Simulation summary

Calculations on the gas-phase ion-pair formation e⁻ + V(OH)(OEt)3 → V(OEt)3⁺ + OH⁻ + e⁻ with ωB97M-V//ωB97X-D3(BJ) (remark: not checked against measurements) yield a 0 K thermochemical limit for the reaction of 8.73 eV.
Calculations on Sn substituting for In paired with Mg substituting for In in zinc-blende indium monophosphide (No. 216) (charge 0, atom: Sn with 4 P at 2.50 to 2.53 Å, part of the defect) with HSE06 ΔSCF on r²SCAN geometries (remark: such values missed their lab check, which had only other elements; one k-point can split like atoms by about 0.3 eV) yield a Sn 3d XPS chemical shift vs. Sn on the In site (q = +1) of -0.28 eV.
Calculations on a surface O atom (bonded to 2 Hf, and to Ta of the adsorbate; 0.2 Å above the adsorbate-free surface's top heavy atom; one of 2 alike) beside reacted TaCl5 (split into Cl4Ta (on Hf and O) and Cl (on Hf)) on bare monoclinic HfO2(001) (coverage 0.95 per nm²) with r²SCAN on r²SCAN+rVV10 geometries (remark: the surface is metastable, as it has a lower form; other products may be lower) yield an O Bader charge (ground state) of -1.27 e and an O Bader charge (core-hole state, incl. hole charge) of -0.79 e.
With optB88-vdW on rev-vdW-DF2 geometries, we obtain for an ordered monolayer of the thiol C6HF5S (R-SH → RS* + ½ H2, R = pentafluorophenyl) on bare (111)-oriented nickel surface (molecules packed at 2.75 per nm², 1 to a cell) (remark: not checked against measurements; noisy by about 0.05 eV) a work function of the bare surface of 5.38 eV.